Calculated properties

UCoSiC in P4/nmm
functional: r²SCAN
theoretical band gap: 0.00 eV